Simulation summary

- MnB (space group Cmcm), (001) surface, 4.4 Å film: hybrid DFT (HSE06) net spin moment 1.42 μB per atom
- double perovskite Sr2AlTaO6 (space group Fm-3m), Mn substituting for Al, 1 in 4: DFT (PBEsol) (remark: doubtful: the cell isn't fully relaxed) net spin magnetisation per cell 1.997 Bohr magnetons, largest local magnetic moment (spin contribution) 1.910 Bohr magnetons
- half-Heusler TiPdGe, neutral Pd vacancy, 48-atom cell: M06-SX computed largest energy gap near the Fermi level 0.520 eV, computed highest occupied to lowest unoccupied eigenvalue gap 0.520 eV
- tetragonal NbW8 (space group I4/mmm, tetragonal), (100) surface plane, 14.3 Å film: hybrid DFT (HSE06) computed VBM–CBM gap 0.00 eV